DFT results

InNbO4 in Pnc2, +2.4% biaxial strain in the (001) plane
functional: r²SCAN
strain energy Es: 12.78 meV per atom
direction-averaged in-plane stress σip (positive for tension): 6.951 GPa

TeS2 in No. 5, shear strain of +6.75% between the [001] and [010] directions
functional: PET-MAD-S 1.6+D3(BJ) (machine-learned potential)
remark: doubtful: it relaxed to a cell whose proportions differ from the given one's by over 8%
strain energy Es: 12.59 meV per atom
shear stress σs: 2.276 GPa

33R-SiC, +3% (0001) biaxial strain, out-of-plane dimension fixed
functional: MEAM (force field)
strain energy Es: 33.76 meV per atom
direction-averaged in-plane stress σip (positive for tension): 16.41 GPa

tetragonal rutile SnO2, +2% (100) biaxial strain, out-of-plane dimension fixed
functional: TM
strain energy Es: 12.36 meV per atom
direction-averaged in-plane stress σip (positive for tension): 8.460 GPa

scheelite CaWO4, +1% uniaxial deformation along [001]
functional: r²SCAN
strain energy Es: 0.447 meV per atom
uniaxial stress (tension positive): 1.097 GPa

HgTe in No. 136, +1.5% (001) biaxial strain, out-of-plane dimension fixed
functional: r²SCAN
strain energy Es: 3.818 meV per atom
direction-averaged in-plane stress σip (positive for tension): 1.049 GPa

Ga3AlAs2Sb2 in P3m1, -1% biaxial strain in the (11-20) plane
functional: r²SCAN
strain energy Es: 2.056 meV per atom
direction-averaged in-plane stress σip (positive for tension): -1.334 GPa

Mn3ZnC in No. 221, (110) biaxial strain, ε = -2.4%
functional: MACE-MPA-0 (machine-learned potential)
strain energy Es: 11.69 meV per atom
direction-averaged in-plane stress σip (positive for tension): -6.687 GPa

GeSi2 in No. 141, -1% uniaxial deformation along [100]
functional: GFN1-xTB (tight binding)
strain energy Es: 0.810 meV per atom
uniaxial stress (tension positive): -1.132 GPa

BaLuO6I in No. 149, +3% (0001) biaxial strain, out-of-plane dimension fixed
functional: HSE
remark: doubtful: two programs disagree under PBEsol
strain energy Es: 23.51 meV per atom

ordered In0.2Ga0.8P0.6As0.4 in No. 160, +1% uniaxial deformation along [11-20]
functional: GGA-PBEsol
strain energy Es: 0.768 meV per atom
uniaxial stress (tension positive): 1.106 GPa

rock salt InTe, (111) biaxial strain, ε = +2.4%
functional: TM
remark: doubtful
strain energy Es: 4.974 meV per atom